- Bi2O3 (P-421c): DFT (r2SCAN) formation energy from the elements -1.27 eV atom⁻¹ [expt.: Bi2O3 (P21/c): formation enthalpy = -577 kJ/mol (298 K)]
- HfTi3 (P63/mmc): DFT (r2SCAN) formation energy from the elements 0.03 eV atom⁻¹
- BaAs2 (Pc): r²SCAN+rVV10 formation energy from the elements -0.99 eV atom⁻¹
- titanium diphosphide (No. 62): DFT (r2SCAN) formation energy from the elements -0.88 eV atom⁻¹
- GeSiO4 (P3121): DFT (r2SCAN) formation energy from the elements -2.37 eV atom⁻¹
- CoNbO$_4$ (cobalt niobium oxide) (No. 12): DFT (r2SCAN) formation energy from the elements -2.20 eV atom⁻¹
- ZnBe2Te3 (Cc): DFT (r2SCAN) formation energy from the elements -0.49 eV atom⁻¹
- CaPrNi2O6 (Pmn21): DFT (r2SCAN) formation energy from the elements -2.14 eV atom⁻¹
- ScTcGa intermetallic (No. 74): DFT (r2SCAN) formation energy from the elements -0.54 eV atom⁻¹
- CaIn$_3$ intermetallic (No. 221): revTPSS formation energy from the elements -0.36 eV atom⁻¹
- TlPbSe$_2$ (thallium lead selenide) (No. 59): rev-vdW-DF2 formation energy from the elements -0.39 eV atom⁻¹
- Sc$_3$MnNi$_8$ intermetallic (No. 160): DFT (r2SCAN) formation energy from the elements -0.43 eV atom⁻¹